Simulation summary

NaGdSe2 (space group R-3m, #166), (0001) in-plane biaxial strain of -0.8%
functional: PBEsol
net magnetic moment μ: 1.8 Bohr magnetons per atom

Fe3PtPd2 (space group Cmmm, #65)
functional: optB88-vdW
net magnetic moment μ: 1.6 Bohr magnetons per atom

SrCeHg2 (space group P4/mmm)
functional: HSE06
net magnetic moment μ: 0.3 Bohr magnetons per atom

Y2Mn2CoRuGe4 (space group C222)
functional: r²SCAN+rVV10
net magnetic moment μ: 0.7 Bohr magnetons per atom